Calculated properties

[PBEsol ΔSCF on r2SCAN+rVV10 geometries] Si(100)-(2×1):H with H–Si–Si–H dimers, C atom (in C6H18N3V; bonded to 3 H and N; one of 6 alike) of the adsorbed product of the step Si-H* + V(NMe2)4 → Si-V(NMe2)3* + HNMe2, at a coverage of 0.85/nm² (remark: not checked against measurements; the product may have lower forms): C 1s XPS peak shift in binding energy, referenced to C with 4 bonded H neighbours in CH4 vapour = -0.27 eV
[PBEsol ΔSCF on r2SCAN+rVV10 geometries] clean AlN(10-10) surface, C atom (bonded to 2 F, and to N and Al of the surface) of intact adsorbed CF2, at a coverage of 1.08/nm² (remark: not checked against measurements; at best metastable, as a reacted form is lower): C 1s XPS peak shift in binding energy, referenced to C with 2 bonded F neighbours in CF2 vapour = -4.90 eV
[r2SCAN ΔSCF on r2SCAN+rVV10 geometries] a-InGaZnO4 (6.9 OH/nm²), C atom (in C8H18N2W; bonded to N and 3 C; one of 2 alike) of the adsorbed product of the step O-H* + O-W(NtBu)2(NMe2)* → (O)2W(NtBu)2* + HNMe2 (earlier: W(NtBu)2(NMe2)2 binds at O-H and loses NMe2 as HNMe2), at a coverage of 0.86/nm² (remark: not checked against measurements; one small patch, and a learned potential made the glass; the surface is metastable, as it has a lower form; the product may have lower forms): core-level C 1s binding-energy shift (relative to C bonded to N and 3 C in gaseous W(NtBu)2(NMe2)2) = -0.17 eV, initial-state part of the C 1s shift (relative to C bonded to N and 3 C in gaseous W(NtBu)2(NMe2)2) = 0.56 eV, final-state (screening) part of the C 1s shift (relative to C bonded to N and 3 C in gaseous W(NtBu)2(NMe2)2) = -0.73 eV
[r2SCAN ΔSCF on r2SCAN+rVV10 geometries] clean α-Al2O3(0001), C atom (bonded to H, O and 2 C; one of 4 alike) of intact adsorbed Ti(OiPr)4, at a coverage of 0.73/nm² (remark: not checked against measurements): core-level C 1s binding-energy shift (relative to C bonded to H, O and 2 C in gaseous Ti(OiPr)4) = -0.24 eV
[r2SCAN ΔSCF] 4H-SiC in P6_3mc, pair made of scandium incorporated on the silicon sublattice and titanium incorporated on the silicon sublattice (Sc_{Si}–Ti_{Si}), 4H polytype, charge -1, on the Si site with 4 C at 1.88 to 1.89 Å, atom: C with 2 Si at 1.81 to 1.82 Å, 1 Ti at 1.92 Å and 1 Sc at 2.10 Å, 1.9 Å from the defect (remark: such values missed their lab check): C 1s XPS chemical shift vs. the equivalent site in the defect-free crystal = -1.59 eV, C 1s BE shift referenced to the mean over C sites in the pristine host = -1.62 eV, C 1s BE shift due to initial-state effects, relative to the same lattice site in the pristine bulk = -1.33 eV, core-hole screening component of the carbon 1s XPS chemical shift vs. the same crystallographic site in the defect-free crystal = -0.26 eV
[RPBE ΔSCF on r2SCAN+rVV10 geometries] pristine W(110), C atom (bonded to H and 2 C, and to W of the surface) of intact adsorbed HfCp(NMe2)3, at a coverage of 0.88/nm² (remark: not checked against measurements; partly dissociated, with a bond stretched by over 18%): core-level C 1s binding-energy shift (relative to C bonded to H, 2 C and Hf in gaseous HfCp(NMe2)3, after adding the adsorbate-free surface's work function) = -0.97 eV
[r2SCAN ΔSCF on r2SCAN+rVV10 geometries] bare β-Si3N4(0001), C atom (bonded to 3 H and N; C-N 1.49 Å; one of 2 alike) of intact adsorbed ZrCp(NMe2)3, coverage 0.67 per nm² (remark: not checked against measurements; the surface is metastable, as it has a lower form; partly dissociated, with a bond stretched by over 18%): C 1s BE shift vs. C bonded to 3 H and N in ZrCp(NMe2)3(g) = 0.37 eV, initial-state part of the C 1s shift (relative to C bonded to 3 H and N in gaseous ZrCp(NMe2)3) = 1.47 eV, final-state effect on the C 1s BE shift relative to C bonded to 3 H and N in gaseous ZrCp(NMe2)3 = -1.10 eV
[PBEsol ΔSCF on r2SCAN+rVV10 geometries] bare Cu(111), C atom (bonded to 2 F, and to 2 Cu of the surface) of intact adsorbed CF2, coverage 1.14 per nm² (remark: not checked against measurements): E_B(C 1s) + Φ(adsorbate-free surface) − E_B(C 1s of C bonded to 2 F in gas-phase CF2) = -6.59 eV
[HSE06 ΔSCF on r2SCAN+rVV10 geometries] hydroxylated (-111) face of monoclinic-phase ZrO2 bearing 4.5 bridging OH groups per square nanometer, C atom (in C4H11N2Zr; bonded to 2 H, N and Zr, and to Zr of the surface) of the adsorbed product of the step O-Zr(NMe2)3* → O-Zr(NMe2)(NMeCH2)* + HNMe2 (earlier: Zr(NMe2)4 binds at O-H and loses NMe2 as HNMe2), at a coverage of 0.75/nm² (remark: not checked against measurements; the product may have lower forms): C 1s core-level shift (CLS) vs. gas-phase Zr(NMe2)4 C bonded to 3 H and N, mean of 8 alike atoms = -2.32 eV
[RPBE ΔSCF on r2SCAN+rVV10 geometries] pristine Ir(111), C atom (bonded to 3 H and C; one of 4 alike) of intact adsorbed Hf(NEtMe)4, at a coverage of 0.63/nm² (remark: not checked against measurements; the hole is probably overscreened in this small cell; a charge-transfer final state, so the main line may lie higher): core-level C 1s binding-energy shift (relative to C bonded to 3 H and C in gaseous Hf(NEtMe)4, after adding the adsorbate-free surface's work function) = 0.44 eV
[HSE06 ΔSCF on r2SCAN+rVV10 geometries] GaN(0001), with OH on three in four of the top Ga atoms and H2O on the rest, C atom (in C3H9Si; bonded to 3 H and Si; one of 3 alike) of reacted SiMe3Cl (split into C3H10OSi (with OH from the slab, with no bond to the surface) and Cl (on Ga)), coverage 0.95 per nm² (remark: not checked against measurements; the slab has an unscreened polarization field; the surface is metastable, as it has a lower form; other products may be lower): C 1s binding energy minus that of C bonded to 3 H and one Si in Si(CH3)3Cl gas = -0.94 eV
[PBEsol ΔSCF on r2SCAN+rVV10 geometries] surface of dried amorphous SiO2, with exposed Si atoms under strain and 1.4 free OH per square nanometre, C atom (bonded to H, 2 C and Ru, and to Si of the surface) of intact adsorbed (benzene)(1,3-cyclohexadiene)ruthenium, at a coverage of 0.69/nm² (remark: not checked against measurements; one small patch, and a learned potential made the glass; the surface is metastable, as it has a lower form): core-level C 1s binding-energy shift (relative to C bonded to H, 2 C and Ru in gaseous Ru(C6H6)(chd), 1.43, 1.52 and 2.16 Å from its heavy neighbours) = 1.84 eV
[HSE06 ΔSCF on r2SCAN+rVV10 geometries] hydroxylated m-HfO2(-111) with terminal and bridging OH coverages of 2.3 and 2.3 nm⁻², C atom (bonded to 3 H and N; one of 2 alike) of intact adsorbed SiH3(NMe2), at a coverage of 0.76/nm² (remark: not checked against measurements): core-level C 1s binding-energy shift (relative to C bonded to 3 H and N in gaseous SiH3(NMe2)) = -1.64 eV
[r2SCAN ΔSCF on r2SCAN+rVV10 geometries] (2×2)-O/Ru(0001) (0.25 ML, hcp hollow), C atom (bonded to 3 H and N; C-N 1.46 Å) of intact adsorbed Hf(NEtMe)4, at a coverage of 0.57/nm² (remark: not checked against measurements; the hole is probably overscreened in this small cell; a charge-transfer final state, so the main line may lie higher): core-level C 1s binding-energy shift (relative to C bonded to 3 H and N in gaseous Hf(NEtMe)4, a mean over 4 such atoms, after adding the adsorbate-free surface's work function) = 0.74 eV, final-state (screening) part of the C 1s shift (relative to C bonded to 3 H and N in gaseous Hf(NEtMe)4, a mean over 4 such atoms, after adding the adsorbate-free surface's work function) = -1.18 eV
[r2SCAN ΔSCF on r2SCAN+rVV10 geometries] OH-terminated anatase TiO2(001) (4.7 terminal OH nm⁻²), C atom (in C2H7O3Ti; bonded to 3 H and O; one of 2 alike) of the adsorbed product of the step O-Ti(OMe)3* + H2O → O-Ti(OH)(OMe)2* + MeOH (earlier: Ti(OMe)4 monomer binds at O-H and loses OMe as MeOH), at a coverage of 0.78/nm² (remark: not checked against measurements; the real surface's full reconstruction is left out; the product may have lower forms): core-level C 1s binding-energy shift (relative to C bonded to 3 H and O in gaseous Ti(OMe)4) = -0.35 eV, initial-state part of the C 1s shift (relative to C bonded to 3 H and O in gaseous Ti(OMe)4) = 0.73 eV, final-state (screening) part of the C 1s shift (relative to C bonded to 3 H and O in gaseous Ti(OMe)4) = -1.08 eV
[PBEsol ΔSCF on r2SCAN+rVV10 geometries] clean GaAs(110) surface, C atom (bonded to 3 H and N; one of 6 alike) of intact adsorbed ZrCp(NMe2)3, at a coverage of 0.74/nm² (remark: not checked against measurements): C 1s BE shift vs. C bonded to 3 H and N in ZrCp(NMe2)3(g) = -0.22 eV
[r2SCAN ΔSCF] C in Fd-3m, pair made of a substitutional sulfur dopant and interstitial hydrogen (S_{C}–H_{i}), charge -1, atom: C with 3 C at 1.45 to 1.54 Å and 1 S at 1.71 Å, 1.7 Å from the defect (remark: such values missed their lab check; one k-point can split like atoms by about 0.3 eV): C 1s XPS chemical shift relative to the defect-free host = -2.32 eV, C 1s initial-state CLS vs. defect-free bulk = -1.72 eV, screening contribution to the C 1s binding-energy shift with respect to the pristine crystal = -0.60 eV
[r2SCAN ΔSCF on r2SCAN+rVV10 geometries] Ge(100)-(2×1), with one H on each dimer atom, C atom (in C9H17N2Zr; bonded to 3 H and N; one of 4 alike) of the adsorbed product of the step Ge-H* + ZrCp(NMe2)3 → Ge-Zr(C5H5)(NMe2)2* + HNMe2, coverage 0.78 per nm² (remark: not checked against measurements; the product may have lower forms): C 1s BE shift vs. C bonded to 3 H and N in ZrCp(NMe2)3(g) = -0.30 eV, initial-state part of the C 1s shift (relative to C bonded to 3 H and N in gaseous ZrCp(NMe2)3) = 0.99 eV, final-state effect on the C 1s BE shift relative to C bonded to 3 H and N in gaseous ZrCp(NMe2)3 = -1.29 eV
[r2SCAN ΔSCF on HSE06 geometries] SiO2 layer on the 4H-SiC(11-20) surface, C atom (bonded to 3 Si at 1.77 to 1.78 Å; 2.1 Å from the defect's centre; 5.5 Å into the 4H-SiC from the interface) at a Si vacancy (charge -3; spin moment 1 μB; 3.8 Å into the 4H-SiC from the interface) in a stack (remark: atoms' shifts narrowly missed their lab check; one small model of the interface; the mean of any spin-split line): C 1s CLS vs. the mean BE inside defect-free 4H-SiC = -3.09 eV
[r2SCAN ΔSCF on r2SCAN+rVV10 geometries] buckled-dimer Si0.5Ge0.5(100)p(2×2) surface without adsorbates, C atom (bonded to 3 C) of intact adsorbed Ru(EtCp)2, at a coverage of 0.82/nm² (remark: not checked against measurements; one random arrangement of the alloy; partly dissociated, with a bond stretched by over 18%; less sure, as electrons probably drifted into a level that the hole pulls down): core-level C 1s binding-energy shift (relative to C bonded to 3 C and Ru in gaseous Ru(EtCp)2) = -0.81 eV, final-state (screening) part of the C 1s shift (relative to C bonded to 3 C and Ru in gaseous Ru(EtCp)2) = -1.86 eV
[r2SCAN ΔSCF on r2SCAN+rVV10 geometries] bare Pt(111), C atom (in C2H5; bonded to 2 H and C, and to Pt of the surface) of the adsorbed product of the step ZnEt2 → ZnEt* + Et*, coverage 0.94 per nm² (remark: not checked against measurements; the program warned about the relaxation's electronic state; the product may have lower forms): ΔBE (C 1s, adsorbate-free surface WF added) vs. C bonded to 3 H and C in DEZn gas = -1.46 eV, initial-state part of the C 1s shift (relative to C bonded to 3 H and C in gaseous ZnEt2, after adding the adsorbate-free surface's work function) = 1.92 eV, final-state (screening) part of the C 1s shift (relative to C bonded to 3 H and C in gaseous ZnEt2, after adding the adsorbate-free surface's work function) = -3.38 eV
[PBEsol ΔSCF on r2SCAN+rVV10 geometries] bare Ta(110), C atom (in CH3; bonded to 3 H, and to 3 Ta of the surface; one of 2 alike) of the adsorbed product of the step AlMe2* → AlMe* + Me* (earlier: AlMe3 monomer dissociates at its bond to Me), coverage 0.81 per nm² (remark: not checked against measurements; the product may have lower forms): vacuum-referenced C 1s BE shift (adsorbate-free substrate's work function added) from the vapor-phase AlMe3 value for C with bonds to 3 H and Al = -0.47 eV